crystal	case	method	remark	result
wurtzite zinc monoxide	C dopant on an O site, charge 0, spin 1, about C1 symmetry, nucleus: Zn with 3 O at 1.96 to 2.01 Å and 1 C at 2.01 Å, 2.01 Å from the atom with the most spin	HSE06 hybrid DFT	-	quadrupole coupling eQVzz/h of ⁶⁷Zn 5.97 MHz; field-gradient asymmetry η 0.74; net spin on the atom (in its Voronoi cell) 0.089 electrons; net s spin on the atom (in its PAW sphere) 0.012 electrons; net p spin on the atom (in its PAW sphere) 0.030 electrons; net d spin on the atom (in its PAW sphere) 0.039 electrons
the gas-phase reaction [Cd(OtBu)2]2 → 2 Cd(OtBu)2	-	a collision-limit estimate on ωB97M-V//PBE0-D3(BJ)	not checked against measurements	log10 of an upper bound on the high-pressure rate constant in s⁻¹ (200 °C) 1.2; log10 of an upper bound on the high-pressure rate constant in s⁻¹ (300 °C) 4.6; log10 of an upper bound on the high-pressure rate constant in s⁻¹ (400 °C) 7.0
polar orthorhombic HfO2 (space group 29) with cation-site Lu at 6.25% and compensating O vacancies on 1.56% of the O sublattice	stress-free, one Hf30Lu2O63 SQS, monodomain, 1 = long axis, 3 = polarization direction with fluorite as the nonpolar reference	r2SCAN+rVV10	not checked against measurements	piezoelectric constant d33 -2.0 pm/V; piezoelectric constant d31 -2.0 pm/V; piezoelectric constant d32 -1.9 pm/V; piezoelectric constant d15 -2.1 pm/V; piezoelectric constant d24 6.6 pm/V; piezoelectric constant d33,f of a clamped film (along c) -3.21 pm/V
pair of W(110) electrodes separated by amorphous HfO2	model's only Hf atom bonded to four O and two W in the amorphous HfO2 in a stack	PBEsol on r2SCAN geometries	atoms' shifts narrowly missed their lab check; one small model of the interface; the stack has a lower, rebuilt form; the shift's zero is unsure by a few tenths of an eV; the frozen core made Hf's shifts 21% too large in test molecules	initial-state Hf 4f binding-energy shift (relative to the mean line 3 to 5.5 Å from the metal in the amorphous HfO2) -0.65 eV